DFT results

Crystal & System & Method & Remark & Log10 of the reaction probability per collision from the gas (300 °C) \\
\hline
reaction Rh(acac)(cod)* → Rh(acac)* + cod* on Rh(111) precovered with 10.2 Si per nm² & 1.57 nm² cell, acac: acetylacetonate, cod: 1,5-cyclooctadiene & harmonic transition-state theory on optB88-vdW//rev-vdW-DF2 & the same calculation in rev-vdW-DF2 missed its lab check on clean surfaces' barriers; the barrier may be far too high, as the path may not begin at the reactant's lowest pose; the surface itself rearranges; only an estimate, as no saddle converged; may be too fast, as any rise to the separated fragments isn't counted & 0.0 \\